{"formula": "Ta substituting for Co at the coincidence interface of Si-terminated CoSi2(111) with two sheets of graphene", "case": "one solute atom per 1.10 nm², matched at 3:7 surface cells, rotated by 10.9°, graphene strained by 0.1% and 0.1%", "xc": "rev-vdW-DF2", "remark": "not checked against measurements; an idealized interface, with no sites tried inside the graphene; a lower, rearranged form isn't counted", "segregation energy from its most stable form, off the lattice sites beside an empty Co site, in bulk CoSi2 (negative if bound) (most stable site) [eV]": -0.61}
{"formula": "the reaction SiF2I2* → SiFI2* + F* on Si-terminated HfSi(210) (axes b < c < a)", "xc": "harmonic transition-state theory on rev-vdW-DF2", "remark": "this method missed its lab check on barriers; an adsorbate has partly split; it probably has a faster way to split", "lg(k_fwd/s⁻¹) at 200 °C": 3.7, "lg(k_fwd/s⁻¹) at 300 °C": 5.4, "lg(k_fwd/s⁻¹) at 400 °C": 6.5}
{"formula": "the reaction Ru(dmbd)(CO)3* → Ru(CO)3* + dmbd* on Al-terminated RuAl(100) precovered with 14.9 Al per nm²", "case": "1.61 nm² cell, dmbd: 2,3-dimethylbutadiene", "xc": "harmonic transition-state theory on optB88-vdW//rev-vdW-DF2", "remark": "the same calculation in rev-vdW-DF2 missed its lab check on clean surfaces' barriers; the barrier may be far too high, as the path may not begin at the reactant's lowest pose; the layer is metastable; only an estimate, as no saddle converged; may be too fast, as any rise to the separated fragments isn't counted; further bonds break past the saddle", "log10 of the reaction probability per gas-surface collision at 300 °C": 0.0}
{"formula": "amorphous oxide of In and Zn in the atomic ratio 2:1", "case": "O atom (of a hydroxyl; neighbours Zn at 2.02 Å (which has 4 O), Zn at 2.13 Å (5 O), In at 2.24 Å (6 O); H at 0.982 Å; 0.98 Å from the defect) at interstitial H (charge +1; as a hydroxyl; nearest metals Zn at 2.3 Å, In at 2.6 Å, In at 2.6 Å, Zn at 2.6 Å and In at 2.9 Å), 1 eV broadening, energy scale calibrated to ZnO's measured peak", "xc": "LAK with a full core hole on r2SCAN geometries", "remark": "such values missed their lab check; a learned potential made the glass", "rising-edge energy at 0.25 Mb in the O K-edge absorption spectrum [eV]": 534.02, "O K-edge XAS centroid (528–548 eV) [eV]": 539.12, "O K-edge XANES peak energy (peak 1 of 2) [eV]": 536.7, "photon energy of O K-edge absorption peak 2 of 2 [eV]": 540.0}
{"formula": "α-quartz silica", "sg": "No. 154", "case": "B interstitial defect (B_i), net spin 1 μB at charge +2 and 0 μB at charge +1, in a metastable form at charge +2", "xc": "DFT-r2SCAN", "remark": "one charge is never the lowest (negative U)", "ΔQ in the one-dimensional configuration coordinate diagram (+2/+1) [amu^½ Å]": 3.66, "max. atomic displacement, +2/+1 [Å]": 0.32}
{"formula": "outward diffusion of F at the Rh(100) surface", "case": "1.7 F atoms/nm², from its most stable site 2.15 to 4.3 Å deep to that on the surface", "xc": "rev-vdW-DF2", "remark": "not checked against measurements; the saddle leads to a state with a displaced host atom", "overall classical barrier height (ZPE excluded) [eV]": 0.04, "ΔE_ZPE (transition state minus initial state) [eV]": -0.03, "kinetic prefactor (300 °C) [s⁻¹]": 8.6e+12}
{"formula": "single Si vacancy in the near-interface region of Si3N4 on (111)-oriented Si", "case": "4.6 Å into the Si from interface 1, at a site bonded to 4 Si", "xc": "TASK", "remark": "one site in one model; one charge is only metastable; a nearby site is lower; a lower state of another sort isn't counted; the same calculation in HSE06 missed its lab check", "ε(+2/+1) − E_VBM, Si [eV]": -0.65, "ε(+1/0) − E_VBM, Si [eV]": -0.30}
{"formula": "m-hafnium oxide", "case": "Mg–Si defect pair (MgHf–SiHf), charge -1, spin 1/2, about C1 symmetry, nucleus: Hf with 7 O at 2.03 to 2.33 Å, 3.51 Å from the atom with the most spin", "xc": "DD-PBE0 on HSE06 geometries", "remark": "this charge is never the stable one", "atomic spin population (Voronoi partitioning) [electrons]": 0.000}
{"formula": "the gas-phase silylation Pt(CH3)2(cod) + SiHCl3 → Pt(SiCl3)(CH3)(cod) + CH4", "case": "cod: 1,5-cyclooctadiene", "xc": "ωB97M-V//ωB97X-D3(BJ)", "remark": "not checked against measurements", "enthalpy change from reactants to products at 298 K [kJ/mol]": -137.1, "ΔG_rxn (100 °C, 1 bar) [kJ/mol]": -126.7, "ΔG_rxn (200 °C, 1 bar) [kJ/mol]": -123.0, "ΔG_rxn (300 °C, 1 bar) [kJ/mol]": -119.2, "ΔG_rxn (400 °C, 1 bar) [kJ/mol]": -115.2}
{"formula": "rhombohedral Bi2Se3", "sg": "R-3m", "case": "Br on Se's site, on the 6c site with 3 Bi neighbours at a mean 2.85 Å, in the growth that favours it most, with chemical potentials relative to the elements of -1.17 eV for Br and -0.73 eV for Se", "xc": "r2SCAN+rVV10 with HSE06 band edges + a hydrogenic model with r2SCAN's band mass", "remark": "not checked against measurements", "formation energy at the VBM for charge state 0 [eV]": 0.33}
{"formula": "In2O3 in the amorphous phase", "case": "H atom (of a hydroxyl; nearest O at 0.976 and 1.90 Å; its O has In at 2.19 Å (which has 6 O), In at 2.32 Å (6 O), In at 2.43 Å (7 O)) at interstitial H (charge +1; as a hydroxyl; nearest metals In at 2.4 Å, In at 2.7 Å, In at 2.7 Å, In at 2.8 Å and In at 2.8 Å)", "xc": "DFT-r2SCAN", "remark": "such values missed their lab check, which had only other elements; a learned potential made the glass", "nuclear quadrupole coupling constant C_Q of ²H [MHz]": 0.261, "quadrupole asymmetry parameter η": 0.03}
{"formula": "gas-phase ion-pair production with cation rearrangement (e⁻ + MgH(NiPr2) → Mg(NiPr2)⁺ + H⁻ + e⁻)", "xc": "CCSD(T)//ωB97X-D3(BJ)", "remark": "not checked against measurements", "thermochemical threshold Eth(0 K) [eV]": 8.74}
{"formula": "Hg-doped InP (F-43m, 6.25% of In sites substituted, 1.2×10²¹ cm⁻³)", "case": "periodic array of neutral dopants, at the undoped r2SCAN+rVV10 lattice, no spin-orbit coupling", "xc": "LAK on r2SCAN geometries", "remark": "not checked against measurements", "shift of the valence band maximum on doping, referenced to the host atomic cores [eV]": 0.201, "spectral weight PKm(k) of the valence band edge state [%]": 91, "percentage contribution of mercury to the valence band maximum (VBM) [%]": 6.4, "doping-induced conduction band edge shift (aligned at the host cores) [eV]": 0.049, "remaining spectral weight at the bottom of the conduction band [%]": 100, "Hg character of the CBM [%]": 2.5}
{"formula": "decomposition of Ir(CO)* to Ir* + CO* on Si-terminated IrSi(011), axes b < a < c, pre-dosed with 15.3 Si per nm²", "case": "1.57 nm² cell", "xc": "harmonic transition-state theory on rev-vdW-DF2", "remark": "this method missed its lab check on clean surfaces' barriers; the surface itself rearranges; the layer rearranges into a lower form than its reference; an adsorbed state may be short-lived; the barrier may be far too high, as the path may not begin at the reactant's lowest pose; the layer is metastable; only an estimate, as no saddle converged", "lg(k_fwd/s⁻¹) at 200 °C": 7.5, "lg(k_fwd/s⁻¹) at 300 °C": 8.4, "lg(k_fwd/s⁻¹) at 400 °C": 9.0}
{"formula": "reaction Ru(acac)2(CO)2* → Ru(CH3C(O)CHC(CH2)O)(acac)(CO)2* + H* on Ru(10-15)", "case": "acac: acetylacetonate", "xc": "RPBE//rev-vdW-DF2", "remark": "this method puts whole depositions too far uphill", "reaction energy E_rxn, non-interacting separate adsorbates [eV]": -0.82}
{"formula": "Si(111):Cl with one Cl per top Si", "case": "etch step Cl(g) → Cl (on the site's own Si), with the surface's Si-Si and Si-Si (the named bond) parted, and Si-Cl formed (the first reaction of Cl• near the Si-Si back bond of (*Si)2SiCl2; once the site has reacted with 1 Cl2), 1.15 nm² cell", "xc": "rev-vdW-DF2//r2SCAN+rVV10", "remark": "r2SCAN+rVV10 missed its lab check on barriers; an adsorbed atom starts beneath the surface; another bond may react more easily; includes the strain of a crowded layer; its electronic state is in doubt; semilocal DFT tends to lower or remove radicals' barriers", "reverse activation barrier, Ea,rev [eV]": 2.30}
{"formula": "amorphous multicomponent oxide with In, Ga and Zn cations in a mole ratio of 3:2:1", "case": "In atom (bonded to 6 O at 2.13 to 2.34 Å), defect-free, quenched sample 7", "xc": "LAK on r2SCAN geometries", "remark": "such values missed their lab check, which had only other elements; a learned potential made the glass; the sign means little, as η is near 1", "quadrupole coupling constant C_Q of ¹¹⁵In [MHz]": -81}
{"formula": "a shorted capacitor of polar (Pca21) Hf0.5Zr0.5O2 (001) between Ti-ended TiN(111) electrodes", "case": "8 cation planes thick, ordered alloy, rock-salt TiN strained to fit the film, abrupt single-domain model, polarization counted from cubic fluorite, with Zr in place of all the outermost cations at its top interface", "xc": "PBEsol on r2SCAN+rVV10 geometries", "remark": "not checked against measurements", "energy difference between the two polarisation directions (upward minus downward) [J m⁻²]": 0.10}
{"formula": "MoC (molybdenum monocarbide)", "sg": "No. 187", "case": "Os substitutional on C (OsC), rich limits set by the pure elements or spontaneous vacancies, ignoring other compounds", "xc": "optB86b-vdW on r2SCAN geometries", "remark": "not checked against measurements", "defect formation energy of dissolved Os, Mo-rich chemical potentials, bulk Os reference [eV]": 6.96, "defect formation energy of dissolved Os, C-rich chemical potentials, bulk Os reference [eV]": 7.41}
{"formula": "reaction Cu(hfac)2(g) + SiH4(g) → Cu(s) + SiH3OC(CF3)(CHC(CF3)(O))(g) + Hhfac(g)", "case": "Hhfac: hexafluoroacetylacetone (enol), hfac: hexafluoroacetylacetonate", "xc": "rev-vdW-DF2", "remark": "this method missed its lab check, putting depositions too far uphill", "reaction energy (electronic) [eV]": -1.28, "reaction free energy ΔG(T = 200 °C, pi = 1 bar for each gas) [eV]": -1.43, "reaction free energy ΔG(T = 300 °C, pi = 1 bar for each gas) [eV]": -1.48, "reaction free energy ΔG(T = 400 °C, pi = 1 bar for each gas) [eV]": -1.53}
{"formula": "bilayer of MoSiGeN4 (N-Si-N-Mo-N-Ge-N from the bottom) on WSi2N4 in AbBcBbA BcCaCcB stacking", "case": "sites lettered from the bottom, anions in capitals, strained to a common lattice", "xc": "rev-vdW-DF2", "remark": "not checked against measurements", "energy of the valence band top measured from the vacuum level above [eV]": -5.691, "CB edge position vs. top vacuum level [eV]": -4.521}
{"formula": "HfZrO4 (HZO)", "sg": "No. 2", "case": "Ag substitutional on Hf (AgHf), an ordered alloy, with the pure elements as reservoirs", "xc": "DFT-HSE06", "remark": "a hybrid suits this metal reservoir poorly; not checked against measurements", "ΔHf (EF = E_VBM + Eg/2) [eV]": 11.56, "energetically most favorable charge state, Fermi level halfway between VBM and CBM [e]": -2, "formation energy at the VBM for charge state +1 [eV]": 12.28, "formation energy at the VBM for charge state -1 [eV]": 14.95, "formation energy at the VBM for charge state -2 [eV]": 17.01, "formation energy at the VBM for charge state -3 [eV]": 19.90}
{"formula": "transition state no. 3 for Si-O bond cleavage of the SiO2 cluster model Si(OSiH3)F2-OSiH3 by aqueous H3O⁺-assisted acid hydrolysis", "case": "4 further explicit waters, etchant at 1 mol/L, associative path; at this point: Si-O breaks", "xc": "ωB97M-V/SMD//B3LYP-D4", "WBI of the Si–O bond to the leaving group": 0.21, "IAO net charge q(Si) of the central atom [e]": 2.01, "charge of the departing O atom in the intrinsic atomic orbital basis [e]": -0.86}
{"formula": "Al7GaN8", "sg": "No. 8", "case": "Mn interstitial defect (Mn_i), an ordered alloy", "xc": "DFT-r2SCAN", "remark": "this charge state isn't settled", "d_min(Mn–N), q = +2 [Å]": 2.07, "d_min(Mn–N), q = -1 [Å]": 1.89}
{"formula": "single Co adatom at a triangular-microfacet step edge (B step) on the (0001) face of Zr", "xc": "transition-state theory on RPBE with PBEsol's prefactor", "remark": "the same calculation in r2SCAN+rVV10 missed its lab check on barriers; the program warned about an electronic state; functionals disagree on its spin; the slab's magnetism may be an artefact; only a scale, as the barrier is under 3 kT", "hopping rate per path along the step edge, at its foot, at 25 °C [s⁻¹]": 3.1e+11, "hopping rate per path along the step edge, at its foot, at 100 °C [s⁻¹]": 4.7e+11, "hopping rate per path along the step edge, at its foot, at 250 °C [s⁻¹]": 7.6e+11, "hopping rate per path along the step edge, at its foot, at 400 °C [s⁻¹]": 1e+12}
{"formula": "baddeleyite (zirconia)", "case": "Cl–vacancy defect pair (ClO–VO), charge +2, spin 1/2, on the O site with 3 Zr at a mean 2.09 Å and the O site with 3 Zr at a mean 2.09 Å, about C1 symmetry, nucleus: Zr with 6 O at 2.03 to 2.29 Å and 1 Cl at 2.55 Å, 6.07 Å from the atom with the most spin", "xc": "DFT-HSE06", "remark": "not checked against measurements", "⁹¹Zr quadrupole coupling constant CQ [MHz]": -38.3, "η": 0.45}
{"formula": "B-niobium pentoxide", "sg": "No. 15", "case": "Ar interstitial defect (Ar_i)", "xc": "DD-RSH-CAM", "remark": "a lower state may be missing; the carriers may be the host's own; a further charge may be stable; this method missed its lab check", "maximum stable charge state, q_max [e]": 4, "minimum stable charge q_min [e]": 0.00}
{"formula": "cubic ceria", "case": "Co interstitial defect (Co_i)", "xc": "r2SCAN with HSE06 band edges", "remark": "a lower state may be missing; such peaks were too low in GaN", "Eem (radiative h⁺ capture, initial charge +1) [eV]": 2.15}
{"formula": "MgO (magnesium oxide)", "case": "C substitutional on O (CO), net spin 2 μB at charge +2 and 3 μB at charge +1", "xc": "DFT-r2SCAN", "remark": "one charge is never the lowest (negative U); one vibration describes it poorly; such values missed their lab check", "ħΩ (charge +2, +2/+1 configuration coordinate) [meV]": 112, "ħΩ (charge +1, +2/+1 configuration coordinate) [meV]": 48}
{"formula": "gaseous Fe(CO)4(N2)⁻", "case": "doublet, in loosely held pieces, anion of: tetracarbonyl(dinitrogen)iron", "xc": "ωB97X-D3(BJ)", "E_ZPE [eV]": 1.060}
{"formula": "TaN(001)/a-Al2O3/TaN(001) stack with 4.8 extra O atoms per nm²", "case": "Ta atom (bonded to 1 O at 2.03 Å and 4 N at 2.15 to 2.27 Å; 2.3 Å from the defect's centre; in the electrode's outer plane) at an N vacancy (in the electrode's outer plane) in a stack", "xc": "r2SCAN ΔSCF", "remark": "atoms' shifts narrowly missed their lab check; one small model of the interface; the stack has a lower, rebuilt form", "Ta 4f chemical shift with respect to TaF5 vapour (solid's binding energy from the Fermi level, vapour's from the vacuum level) [eV]": -11.95, "Ta 4f core-level shift (CLS) referenced to the mean binding energy within the electrode in the absence of the defect [eV]": -0.21}
{"formula": "gaseous AlHEt2", "case": "name: diethylhydridoaluminium", "xc": "binary-encounter-Bethe (BEB) theory on G0W0 levels//ωB97X-D3(BJ)", "remark": "not checked against measurements", "electron energy at the ionization cross section maximum [eV]": 67}